wurtzite ZnS in P6_3mc, S-on-Zn antisite defect (S_Zn) / r2SCAN with HSE06 band edges / (-1/-2) double acceptor level above the valence band 2.16 eV / (-1/-2) double acceptor level below the conduction band 1.27 eV
HfTl2Se3 in P2_1/m, substitutional Br on the Se site (Br_Se), at (0.13, 0.25, 0.69) on a 2e lattice site / DFT-HSE06 / (+1/0) donor level above the valence band 1.01 eV / (+1/0) donor level below the conduction band 0.01 eV